Computed values

Experimentally, undoped SnS (Pnma) has a band gap of 1.08 eV (300 K, optical absorption). At the MS2 level, Ge at the S position in alpha-tin monosulfide in Pnma, no. 62 (1 in 16) shows a calculated widest DOS gap near the Fermi level EF of 0.372 eV and a calculated HOMO-LUMO energy gap ΔEHL of 0.000 eV.